First-principles data

PBEsol run on Li3AlGa2O6 (No. 8) finished: ΔE_f = -2.09 eV per atom
OFR2 run on Hf3Sc3Rh4In6 (No. 38) (remark: doubtful: it includes the strain energy of another functional's geometry) finished: ΔE_f = -0.66 eV per atom